First-principles data

LDA predicts that Co7Pt in Fm-3m (+2% biaxial strain in the (001) plane) has a computed band gap of 0.00 eV.

DD-RSH-CAM predicts that chalcopyrite magnesium germanium diphosphide (pressurized to 6 GPa) has a computed band gap of 1.87 eV. In the lab, MgGeP2 (sphalerite, F-43m) at ambient pressure shows a band gap of 2.0 eV.